Simulation summary

* cubic Al [No. 225], vacancy-mediated jump of one Re solute atom into an adjacent vacant Al site, migration path of 2.83 Å, initial-to-final site vector (0, 0.5, 0.5) in crystal coordinates: r²SCAN + a wind-force scattering model (remark: this method missed its lab check; may depend on the cell's size) electron-wind coefficient K, the wind's effective charge times the resistivity (negative if pushed along the electron flow) (current along the jump) -1528 μΩ cm
* the aqueous cleavage of the Si-H bond of Si(OSiH3)3-H (a cluster model of silicon's native oxide) by water (helped by H3PO4), 3 further explicit waters, etchant at 1 mol/L, associative path: ωB97M-V/C-PCM//B3LYP-D4 (remark: this method missed its lab check; the change with temperature is unreliable) log10 of the Eyring rate per bond in s⁻¹ (80 °C, 1 mol/L of etchant) -5.6, log10 of the Eyring rate per bond in s⁻¹ (160 °C, 1 mol/L of etchant) -4.2
* amorphous In-Ga-Zn-O (In:Ga:Zn = 1:3:6), Ga atom (bonded to 4 O; 3.75 Å from the defect) at interstitial H (charge +1; as a hydroxyl; nearest metals Ga at 2.4 Å, Zn at 2.4 Å, Ga at 2.6 Å, In at 2.9 Å and Ga at 3.1 Å): HSE06 on r²SCAN geometries (remark: such values missed their lab check; a learned potential made the glass) quadrupole coupling C_Q of ⁷¹Ga -25.2 MHz
* W at the Σ11 (113)[1-10] STGB in fcc Ir, solute in place of Ir, solute density per area 1.17 nm⁻²: r²SCAN + Landauer transport (remark: this method missed its lab check on pure metals' clean boundaries; may not be converged) specific resistance added to the clean boundary's 0.066 fΩ m², specific resistance 0.351 fΩ m², mean electron reflection probability 41.7 %, Landauer conductance per area 1.188 ×10¹⁵ S/m²
* gas-phase reaction W(CO)5(OH2) → W(CO)5 + H2O: ωB97M-V//PBE0-D3(BJ) (remark: this method missed its lab check) bond dissociation enthalpy at 298 K 85.9 kJ/mol, Gibbs energy of reaction at 298 K and 1 bar 50 kJ/mol, Gibbs energy of reaction at 500 K and 1 bar 23 kJ/mol, Gibbs energy of reaction at 700 K and 1 bar -2 kJ/mol
* Al(N,N'-dimethylacetamidinate)Cl2 fragment on Al/Rh-terminated RhAl(110), Me-amd: N,N'-dimethylacetamidinate: rev-vdW-DF2 longest C-N bond length within the adsorbate 1.48 Å, C-C bond length within the adsorbate 1.50 Å, longest Al-Cl bond length within the adsorbate 2.29 Å
* cubic Rh [No. 225], pair of nitrogen and oxygen interstitials, 108-atom host supercell: PBEsol on rescaled r²SCAN geometries (remark: not checked against measurements) binding energy (of the most stable configuration found, positive if they attract) 0.041 eV
* the gas-phase dissociative electron attachment e⁻ + ReOF → ReF + O⁻: B2GP-PLYP-D3(BJ)//ωB97X-D3(BJ) (remark: not checked against measurements; a ground state's spin is unsure) thermochemical threshold energy at 0 K 5.44 eV
* Gd-Nb co-doped m-HfO2 (P21/c), 6.25 cat% Gd and 6.25 cat% Nb, unstressed, disorder represented by a single Hf28Gd2Nb2O64 quasirandom cell: HSE06 on r²SCAN+rVV10 geometries (remark: not checked against measurements; 4f levels left out) calculated band gap (counting any defect levels) 4.6 eV
* threefold-coordinated O with a dangling bond (bonded to three Hf) near the a-HfO2/monolayer-MoS2 interface, 1.8 Å into the amorphous HfO2 from interface 1, total charge 0, reaction: O-H + H′2 → O-H′ + HH′: HISS (remark: one path at one site in one model; not checked against measurements) energy of the initial state relative to the neutral passivated site alone and H2 in the gas 0.26 eV, energy of the transition state relative to the neutral passivated site alone and H2 in the gas 1.19 eV, energy of the final state relative to the neutral passivated site alone and H2 in the gas 0.37 eV
* bare W(100), one impact of a neutral 8 eV He atom, incident along the normal, on a line that passes 1.08 Å from W at the top and 1.44 Å from W 1.5 Å below the top, slab at 0 K: r²SCAN molecular dynamics (remark: not checked against measurements; one trajectory, not a mean) number of the slab's bonds left broken 0.00
* reaction Al(iPr-amd)I* → Al(iPr-amd)* + I* on Al/Ni-terminated NiAl(110), iPr-amd: N,N'-diisopropylacetamidinate: r²SCAN+rVV10//rev-vdW-DF2 (remark: this method puts whole depositions too far uphill; a bond is so stretched that an adsorbate may be little more than its pieces) reaction energy (each species adsorbed separately) -0.10 eV
* vacant N site near the interface of Si3N4 on both polar faces of Al0.25Ga0.75N, d = 3.3 Å from interface 2 into Al0.25Ga0.75N, (000-1) N-face of Al0.25Ga0.75N abutting Si3N4, NN: 1 Al + 3 Ga: DFT-HSE06 (remark: one site in one model; a metastable level; this method missed its lab check) vertical level above valence band of Al0.25Ga0.75N (charge +2 to +1) 1.88 eV, relaxation energy after the vertical transition (charge +2 to +1) 1.05 eV, mass-weighted displacement ΔQ between the charge states (+2/+1) 4.0 amu^½ Å
* polar orthorhombic (Pca21) HfO2 with Sc on 6.25% of the cation sites and Ta on 6.25% of the cation sites, stress-free, one quasi-random Hf28Sc2Ta2O64 cell, uniform polarization reversal through the tetragonal structure: r²SCAN+rVV10 (remark: not checked against measurements) switching barrier 83.5 meV per formula unit, energy of the reversed state relative to the start, with the dopants left in place -1.2 meV per formula unit, spontaneous polarization (half the charge switched along c) 54.5 μC/cm²
* an isolated pair of neutral Fe and Os atoms, lowest electronic state found, relative to the separate atoms: scalar-relativistic r²SCAN (remark: not checked against measurements; lacks spin-orbit coupling, which matters here) interaction energy (1 Å apart) 131.6 eV, interaction energy (1.1 Å apart) 76.83 eV, interaction energy (1.2 Å apart) 43.77 eV, interaction energy (1.3 Å apart) 24.14 eV, interaction energy (1.4 Å apart) 12.67 eV, interaction energy (1.5 Å apart) 6.092 eV
* substitutional Sn at a site 0.7 Å below the Ru(10-10) surface, Sn shifts off the site during geometry optimization: rev-vdW-DF2 height of Sn above the clean surface's top atoms 0.55 Å, displacement of Sn from the lattice site 1.24 Å, distance from Sn to the nearest Ru 2.68 Å, Bader charge of Sn 0.38 e, largest displacement of a host atom 0.09 Å
* the reaction Ta(CH3)2* → Ta(CH2)(CH3)* + H* on Si-terminated TaSi2(10-12): rev-vdW-DF2 (remark: this method puts whole depositions too far uphill) reaction energy (each species adsorbed separately) -0.38 eV
* 4H-SiC (P63mc) with P on 1.56% of the C sites (7.6×10²⁰ cm⁻³), periodic array of neutral dopants, site beside 4 Si (hexagonal), at the undoped r2SCAN lattice, site symmetry 3m, no spin-orbit coupling: LAK on r²SCAN geometries (remark: not checked against measurements; another form is close in energy, and other methods may prefer it) Fermi level above the conduction band edge (undoped host with as many electrons in rigid bands) 0.284 eV, density of states at the Fermi level (undoped host with as many electrons in rigid bands) 5.8e+21 per eV per cm³
* InGaZnO4 in the amorphous state, O atom (bonded to 2 In, 1 Ga and 1 Zn; 3.13 Å from the defect) at an O vacancy (charge 0; the missing O was bonded to 3 In and 1 Ga; nearest metals In at 1.7 Å, In at 2.2 Å, Ga at 2.2 Å, In at 2.3 Å and Ga at 3.5 Å): LAK on r²SCAN geometries (remark: such values missed their lab check; a learned potential made the glass; it may ionize in a larger cell) quadrupole coupling C_Q of ¹⁷O 1.12 MHz
* dissociation of adsorbed SiClF into SiCl* and F* on Si-terminated CoSi2(111): r²SCAN+rVV10//rev-vdW-DF2 (remark: not checked against measurements) reaction energy (each species adsorbed separately) 0.04 eV
* amorphous In-Ga-Zn oxide (In:Ga:Zn = 1:2:1), Ga atom (neighbours O at 1.84, 1.91 and 1.96 Å; nearest metal Zn at 2.84 Å; 1.71 Å from the defect) with the most spin in its sphere at an O vacancy (charge +1; the missing O was bonded to 1 In and 2 Ga; nearest metals Ga at 1.7 Å, In at 2.7 Å, Ga at 2.9 Å, Ga at 3.0 Å and Zn at 3.1 Å): HSE06 on r²SCAN geometries (remark: not checked against measurements; a learned potential made the glass; this method's Ga and In couplings were 30 to 70% too small in two measured radicals; the isotropic part lacks core polarization; this form is never the stable one in HSE06) isotropic ⁶⁹Ga hyperfine coupling 3675 MHz, principal ⁶⁹Ga hyperfine value (smallest in size) 3593 MHz, principal ⁶⁹Ga hyperfine value (middle in size) 3594 MHz, principal ⁶⁹Ga hyperfine value (largest in size) 3839 MHz
* gas-phase dissociative electron attachment e⁻ + In(tBu)2 → In(tBu)⁻ + tBu: PBE0-D3(BJ)//ωB97X-D3(BJ) (remark: not checked against measurements) thermochemical threshold energy at 0 K 0.27 eV
* hydrogen interstitial (H_i) in amorphous Ga-Zn oxide with Ga:Zn = 2:1, q = -1, d(H–Zn) = 1.66 Å, d(H–Ga) = 1.69 Å, d_min(H···O) = 2.60 Å: DFT-r2SCAN (remark: a learned potential made the glass; this method's wavenumbers just missed their lab check) highest harmonic wavenumber of H 1599 cm-1, Bader charge of H -0.43 e
* beta-Si3N4 [P63/m], Mg on Si's site, charge -2: DFT-HSE06 (remark: its small supercell probably lowers the symmetry) distance from Mg to N (the 3 nearest N) 1.94 Å, stretching force constant between Mg and N (the 3 nearest N) 10.3 eV/Å², distance from Mg to N (the 4th nearest N) 1.95 Å, stretching force constant between Mg and N (the 4th nearest N) 9.7 eV/Å²
* amorphous In-Zn oxide (In:Zn = 1:1), O atom (bonded to 2 In and 1 Zn; 2.82 Å from the defect) at an O vacancy (charge +2; the missing O was bonded to 3 In and 2 Zn; nearest metals In at 2.0 Å, In at 2.4 Å, Zn at 2.5 Å, Zn at 2.7 Å and In at 2.7 Å): DFT-r2SCAN (remark: such values missed their lab check; a learned potential made the glass) quadrupole coupling C_Q of ¹⁷O 3.77 MHz, field-gradient asymmetry η 0.50
* monoclinic HfO2, As_Hf, minimum-energy configuration at every charge state: DFT-HSE06 (remark: not checked against measurements) transition level above the valence band top at a hydrostatic volume change of -1.5% (+1/-1) 2.437 eV, transition level above the valence band top at a hydrostatic volume change of +1.5% (+1/-1) 2.238 eV, transition level above the valence band top at -2% biaxial strain in the (001) plane (+1/-1) 2.718 eV, transition level above the valence band top at +2% biaxial strain in the (001) plane (+1/-1) 2.043 eV, transition level above the valence band top at -1% strain under uniaxial stress along [100] (+1/-1) 2.410 eV, transition level above the valence band top at +1% strain under uniaxial stress along [100] (+1/-1) 2.247 eV
* wurtzite GaN alloyed with Lu at 8.33% of the cation sites, (0001) film, -2% epitaxial strain, one Ga44Lu4N48 SQS supercell: DFT-PBEsol (remark: not checked against measurements) electromechanical coupling kt² 1.0 %
* rhombohedral Ca2GePd3 [No. 166], crystal structure from r2SCAN: r²SCAN+SOC + Boltzmann transport with a constant mean free path (remark: the same calculation in r2SCAN missed its lab check) apparent carrier density from the size of the mean Hall coefficient at 295 K 2.23 ×10²² cm⁻³, Hall mobility at 295 K per nm of mean free path 1.35 cm²/(V s)
* hydroxylated m-ZrO2(-111), OH_br density = 4.5 nm⁻² (br = bridging), reaction O-H* + ZrCp(NMe2)3 → O-Zr(C5H5)(NMe2)2* + HNMe2 (first ligand exchange), periodic surface cell, 1.33 nm²: RPBE//r²SCAN+rVV10 (remark: not checked against measurements; a more strongly bound state lies off this path) adsorption energy before reaction (negative if bound) 1.26 eV
* gaseous GeF2Cl, name: chlorodifluorogermyl radical: binary-encounter-Bethe (BEB) theory on Hartree-Fock orbitals with an ωB97M-V threshold (remark: not checked against measurements) total electron-impact ionization cross section at 12 eV 0.0775 Å², total electron-impact ionization cross section at 15 eV 0.440 Å², total electron-impact ionization cross section at 20 eV 1.68 Å², total electron-impact ionization cross section at 30 eV 4.05 Å², total electron-impact ionization cross section at 50 eV 6.32 Å², total electron-impact ionization cross section at 70 eV 7.05 Å²
* amorphous indium zinc oxide with an atomic In:Zn ratio of 5:1, In atom (bonded to 6 O; 3.93 Å from the defect) at interstitial H (charge +1; as a hydroxyl; nearest metals In at 2.6 Å, In at 2.7 Å, In at 2.7 Å, In at 2.8 Å and In at 3.0 Å): DFT-r2SCAN (remark: such values missed their lab check, which had only other elements; a learned potential made the glass) quadrupole coupling C_Q of ¹¹⁵In 225 MHz, field-gradient asymmetry η 0.36
* In2O3 in the amorphous state, reaction In-O + H2O → In-OH + H-O of one molecule with one In-O bond, attack at In 5-fold coordinated by O, leaving O 3-fold coordinated by In at 90° and 143° to the reacting bond, one 2.07 Å bond chosen for low TS and product energies: r²SCAN on r²SCAN+rVV10 geometries (remark: barely checked against measurements; a learned potential made the glass; other bonds change too; probably about 0.2 eV too low, to judge by coupled cluster on molecules; the search is unsure in glasses with a metal; includes the molecule's move from another atom, where it may react more easily; the attacked bond doesn't fully break; a higher saddle may lie on the way) activation barrier (from the molecule's lowest state beside the bond) 0.10 eV